Simulation summary

Crystal	Symmetry	Case	Theory	Remark	Result
InAs	F-43m	(111) intrinsic stacking fault, hole concentration 2×10²⁰ cm⁻³	DFT (r2SCAN)	-	expansion normal to the fault plane 0.031 Å
a free-standing (010) film of 6 cation layers cut from polar orthorhombic (Pca21) Hf0.5Zr0.5O2	-	polar axis c, Hf and Zr in alternate planes, 1×2 cell, bare	LDA on r2SCAN+rVV10 geometries	not checked against measurements	E(parent bulk) − E(monoclinic P21/c bulk) 43.3 meV per cation
interstitial O2 in an amorphous In–Ga–Zn oxide with atomic ratio In:Ga:Zn = 4:1:1	-	located by a void, where at net charge 0 it sits as triplet molecular O2, one end forming a 2.49 Å In–O bond and the other O free of metal bonds, electron chemical potential at the CBM, referred to gaseous O2	DFT (r2SCAN)	a learned potential made the glass; not checked against measurements, and a related check on crystals missed; without dispersion; one site in one model	defect formation energy, q = 0 0.97 eV; defect formation energy, q = -2 0.25 eV
gaseous Nb(O)Me2	-	name: dimethyloxoniobium	ωB97M-V//ωB97X-D3(BJ)	-	energy change of the cation on relaxation from the neutral geometry -0.26 eV
clean (10-10)-oriented AlN surface	-	F atom (in F3Si; bonded to Si; one of 2 alike) of reacted SiF4 (split into F3Si (on Al and N) and F (on Al)), surface concentration Γ = 1.08 nm⁻²	r2SCAN ΔSCF on r2SCAN+rVV10 geometries	not checked against measurements; other products may be lower	F 1s binding energy shift relative to F bonded to Si in gas-phase SiF4 -2.43 eV; initial-state contribution to the F 1s core-level shift relative to F bonded to Si in gas-phase SiF4 -0.81 eV; final-state effect on the F 1s core-electron binding energy shift from F bonded to Si in gaseous SiF4 -1.62 eV
gas-phase dissociative electron attachment e⁻ + GeCl3(OiPr) → GeCl3⁻ + OiPr	-	-	r2SCAN-D4//ωB97X-D3(BJ)	not checked against measurements	thermodynamic threshold (T = 0 K) -0.26 eV
decomposition of adsorbed SiClN(C(CH3)(NCH3))(CH3) to adsorbed SiN(C(CH3)(NCH3))(CH3) and an adsorbed chlorine atom on the silicon-terminated (111) surface of NiSi2	-	-	harmonic transition-state theory on RPBE//rev-vdW-DF2	-	log10(k_f/s⁻¹) at 200 °C 7.5; log10(k_f/s⁻¹) at 300 °C 8.3; log10(k_f/s⁻¹) at 400 °C 8.8; log10 of the reverse rate constant in s⁻¹ at 300 °C, per site at unit coverages 5.5
Chevrel-phase Mo6TlS8	-	at the r2SCAN equilibrium geometry	r2SCAN + spin-orbit coupling + Boltzmann transport with a constant relaxation time	the same calculation in r2SCAN missed its lab check on Hall coefficients for a constant mean free path	ordinary low-field Hall coefficient R_H for B ∥ a at 295 K (negative for electrons) -13.3 ×10⁻¹⁰ m³/C; low-field ordinary Hall coeff. (295 K, B ∥ c, n-type negative) -9.61 ×10⁻¹⁰ m³/C; directionally averaged low-field Hall coefficient R_0 at T = 295 K -12.1 ×10⁻¹⁰ m³/C
aqueous [Ga(C2H7NO)(OH)(H2O)3]²⁺	-	octahedral, singlet, ligand bound by 1 alcohol OH and 1 amine N, protonated at coordinated alcohol O; ligand, in any protonation state: ethanolamine	B3LYP-D4/C-PCM with no outer waters	-	internuclear distance between the most positively charged H and the O bonded to it 0.973 Å; zero point energy E_ZP 500.3 kJ/mol; number of atoms directly bonded to the gallium atom 6
gaseous SiMe(OEt)2	-	name: diethoxo(methyl)silicon	binary-encounter-Bethe (BEB) theory on Hartree-Fock orbitals with an ωB97M-V threshold	not checked against measurements	peak total electron-impact ionisation cross-section 19.1 Å²; electron energy at which the ionization cross section peaks 78 eV
amorphous mixed oxide of indium, gallium and zinc in the atomic proportions 1:2:1	-	H atom (of a hydroxyl; nearest O at 0.981 and 1.87 Å; its O has Ga at 1.92 Å (which has 4 O), Ga at 1.99 Å (5 O)) at interstitial H (charge +1; as a hydroxyl; nearest metals Ga at 2.4 Å, Ga at 2.4 Å, Ga at 2.7 Å, Ga at 2.8 Å and Ga at 3.2 Å)	DFT (r2SCAN)	such values missed their lab check, which had only other elements; a learned potential made the glass; includes a lasting rearrangement of the glass	²H C_Q 0.242 MHz; η_Q 0.09
bare TiN(100)	-	RuO4 adsorbed on a full inhibitor layer of CF3COOH (bound by CF3COOH → C2O2F3* + ½ H2; 5.6 per nm²), 1.78 nm² cell	optB88-vdW//r2SCAN+rVV10	not checked against measurements; its electronic state is in doubt	molecular adsorption energy (negative if bound) -0.31 eV